DFT results

Within r2SCAN+rVV10, a C atom (in C3H7Cl2Si; bonded to 3 H and C) of the adsorbed product of the step O-H* + Si(nPr)Cl3 → O-Si(nPr)Cl2* + HCl on hydroxylated α-Al2O3(0001) slab carrying 15.3 bridging OH groups per square nanometer of surface (surface coverage 0.73 nm⁻²) (remark: the product may have lower forms) is found to have a minimum C–H bond length of 1.09 angstrom, a C-H bond length (max) of 1.10 angstrom, a C–C bond length of 1.52 angstrom and a vertical offset Δz from the highest non-H atom of the pre-adsorption surface of 3.2 angstrom. Within transition-state theory on r2SCAN+rVV10, the reaction Zn-O + H2O → Zn-OH + H-O of one molecule with one Zn-O bond in InGaZnO4 (amorphous) (site: one bond selected for low TS energy, length: 2.05 Å, attacked Zn neighbours: 4 O, leaving O neighbours: 2 Ga + 2 Zn, angles to the bond at O: 99°, 113°, 126°) (remark: not checked against measurements; a learned potential made the glass; other bonds change too; the search is unsure in glasses with a metal; rough, as the saddle's unstable mode wasn't resolved; no tunnelling or back reaction) is found to have a decadic logarithm of the rate coefficient in s⁻¹ for a molecule in the site neighbouring the bond at 400 °C of 4.3, a log10 per-bond rate (s⁻¹, equilibrated with 1 bar of gas, 400 °C) of 4.1, a decadic logarithm of the rate coefficient in s⁻¹ for a molecule in the site neighbouring the bond at 900 °C of 8.1 and a log10 per-bond rate (s⁻¹, equilibrated with 1 bar of gas, 900 °C) of 4.7. Within RPBE ΔSCF on r2SCAN+rVV10 geometries, an F atom (bonded to C; one of 3 alike) of intact adsorbed CF3COOH on bare Rh(111) slab (surface coverage 1.01 nm⁻²) (remark: its lab check passed, but had no case like this) is found to have a F 1s core-level binding energy relative to E_F (calibrated against one experimental peak) of 686.98 eV. H_i in a-In-Ga-Zn-O (In:Ga:Zn = 1:1:4) (S3 (156-atom structural model)) was studied in HSE06 (relaxed in HSE06) (remark: a learned potential made the glass; the activation energy is too high, to judge by measurements), where its minimax barrier for long-range diffusion starting at the lowest-energy site, charge state +1 equals 1.22 eV. the gas-phase reaction PH2(NMe2) → PH3 + MeN=CH2 was studied in ωB97M(2)//PBE0-D3(BJ) (remark: not checked against measurements), where its ΔH(298 K) of reaction equals 79.8 kJ mol⁻¹. Within harmonic transition-state theory on optB88-vdW//rev-vdW-DF2, scission of ScBr* into Sc* and Br* on an Al3Sc(111) surface exposing both Al and Sc (remark: the same calculation in rev-vdW-DF2 missed its lab check on barriers) is found to have a log10(k_1/s⁻¹), forward step, T = 200 °C of 1.7, a log10(k_1/s⁻¹), forward step, T = 300 °C of 3.5, a log10(k_1/s⁻¹), forward step, T = 400 °C of 4.9 and a log10(k_rev/s⁻¹) at 300 °C, per site at unit coverages of 11.8. the water-solvated [Cd(NO3)2(H2O)4] complex (pentagonal bipyramidal, singlet, ligand bound by 3 O; ligand, in any protonation state: nitrate) was studied in ωB97M-V/SMD//B3LYP-D4 with 12 explicit outer waters, where its total outer-water charge (IAO) equals 0.22 e. Within r2SCAN-D4/SMD//B3LYP-D4, the reaction SiF3(CH2CH2SiH3) + H2O → SiH3(CH2CH3) + SiF3(OH) in aqueous solution (in pure water, 1 M undissociated molecules, continuum solvation only) (remark: checked against only a few measurements) is found to have a free energy of reaction ΔG_r (T = 25 °C) of -98.2 kJ mol⁻¹. An oxygen atom occupying a phosphorus lattice site (O_P) in indium phosphide (InP) (spin magnetic moments of 0 and 1 μB in charge states +1 and 0, respectively) was studied in DD-r2SCAN, where its E(+/0) - E_VBM equals 1.16 eV and its E_CBM - E(+/0) equals 0.32 eV. Within TASK on r2SCAN geometries, heavily doped InGaZnO4 (R3m) in which 3.1×10²¹ zirconium atoms per cm³ replace 25% of the zinc atoms (non-SOC calculation, crystal with distinct Ga and Zn layers, ordered array of charge-neutral dopants, undoped lattice constants from r2SCAN) (remark: not checked against measurements; the valence band edge is ill-defined) is found to have a shift on doping of the fourth-lowest level into which the valence band edge splits of -0.592 eV, a spectral weight of the fourth-lowest level into which the valence band edge splits of 32 %, a shift on doping of the fifth-lowest level into which the valence band edge splits of 6.221 eV and a spectral weight of the fifth-lowest level into which the valence band edge splits of 9.0 %. Li on Hf's site in monoclinic HfO2 (space group P21/c) (net spin 2 μB at charge +1 and 1 μB at charge 0) was studied in HISS (remark: the same atoms are lower as another defect; the host also self-traps holes; from an extrapolated curve; such barriers missed their lab check, and real ones can be far lower), where its classical hole capture barrier at charge 0 from the configuration coordinate diagram equals 0.03 eV and its Marcus hole-capture barrier, q = 0 equals 0.03 eV. the loss of H⁺ from [ScF(H2O)5]²⁺ to form [ScF(OH)(H2O)4]⁺ in aqueous solution was studied in r2SCAN-D4/SMD//B3LYP-D4 with 12 explicit outer waters (remark: the same calculation in ωB97M-V/SMD missed its lab check; the method's mean absolute error on like measurements is 2.6 log units), where its pKa (25 °C) equals -0.2.